Task: estimate the HSE06-D3(BJ)//r2SCAN+rVV10 result for the reaction N-SiHCl2* + NH2 → N-SiHCl(NH2)* + Cl (ligand's substitution by a radical; following N-H* + SiHCl3 → N-SiHCl2* + HCl; the grafted Si is bonded to one NH of the surface) on β-Si3N4(0001) with 6.0 NH2 and 6.0 NH per nm² (1.50 nm² cell) (remark: not checked against measurements; a barrierless path may exist; a higher saddle may lie on the way; a lower path may exist; its electronic state is in doubt).
Answer: ΔE‡_rev (adsorbed products) 0.66 eV and overall barrier height, largest energy difference between any state and a later, higher one, counting desorption 0.65 eV

Task: estimate the rev-vdW-DF2//r2SCAN+rVV10 result for the reaction Ge-O-H* + SiH3(NiPr2) → Ge-O-SiH3* + HNiPr2 (next cycle's ligand exchange; following O-H* + GeCl4 → O-GeCl3* + HCl and then O-GeCl3* + H2O → O-GeCl2(OH)* + HCl and then O-GeCl2(OH)* + H2O → O-GeCl(OH)2* + HCl and then O-GeCl(OH)2* + H2O → O-Ge(OH)3* + HCl; the grafted Ge is bonded to one O of the surface) on α-cristobalite SiO$_{2}$(101) with a single-silanol surface concentration of 4.9 × 10¹⁴ cm⁻² (1.63 nm² surface cell) (remark: r2SCAN+rVV10 missed its lab check on barriers; a higher saddle may lie on the way; the saddle covers only a later part of the step; the saddle covers only part of the step).
Answer: ΔE‡_rev (adsorbed products → TS) 0.40 eV

Task: estimate the RPBE result for a near-interface Si dangling bond with three O back-bonds at SiO$_{2}$/Si-strained Si$_{0.75}$Ge$_{0.25}$(110) (4.3 Å into the amorphous SiO2 from interface 2, total charge 0, reaction: Si-H + NH3 → Si-NH2 + H2) (remark: one path at one site in one model; an end point may not be fully relaxed; may include a change elsewhere in the stack; more than one step, with one saddle converged; the path dips below its end; not checked against measurements).
Answer: energy of the transition state relative to the final state 1.35 eV